DFT results

With r2SCAN+rVV10, we obtain for Sn4SbTe3 (space group I4/mmm) a density of 6.64 g/cc, an energy above the lowest-energy combination of other phases of 22 meV/atom, a cohesive energy of 3.22 eV/atom and a density of states at the Fermi energy of 0.41 per eV per atom.
Calculations on Mg2TeO5 (space group Cmcm) with DFT-r2SCAN yield an average volume per atom of 12.2 Å³/atom.